Formula  System  Theory  Mean Al–O distance (defect Al to 4 O neighbours) [Å]
C-type yttrium sesquioxide  aluminum on the yttrium site complexed with zirconium on the yttrium site, charge state +2, C1 symmetry  PBEsol at r2SCAN's lattice  1.870